| Formula | Symmetry | Case | Method | Calculated band gap [eV] |
|---|---|---|---|---|
| TiTeSe | Cm | - | r²SCAN+rVV10 | 0.00 |
| ZrOSe | P4/nmm | same cell size and shape as ZrOS | HSE | 1.01 |
| NbW4Mo | C2/m | uniaxial [010] strain of +1.5% | vdW-DF2 | 0.00 |
| HfPt3B | Pm-3m | same cell size and shape as HfRh3B | mBEEF | 0.00 |